{"compound": "SiGe", "space_group": "F-43m", "system": "Si PKA, bonded to 4 Ge, 144-atom cell at 0 K, kicked along [-1 0.15 0.55], 46° from pointing at a bonded neighbour, on a line that passes 1.1 Å from the Ge atom 4.5 Å ahead, one trajectory after a recoil of 29.7 eV", "method": "r2SCAN molecular dynamics", "number of surviving Ge vacancies": 0.00, "number of surviving Si vacancies": 0.00, "number of displaced atoms remaining (interstitial, off-site or antisite)": 4, "number of same-species replacements": 1, "final PKA displacement [Å]": 1.3}